Simulation summary

formula	symmetry	case	theory	result
SrVF6	Fm-3m	-	r²SCAN+SOC	net spin moment 0.12 μB/atom
SnGe₅SeTe₅	Cm, #8	ε_[001] = -1.5%, uniaxial	r2SCAN meta-GGA	direction-averaged hole mass m_h (harmonic mean) 0.187 m_e; strain energy 1.135 meV atom⁻¹; uniaxial stress (tension positive) -0.843 GPa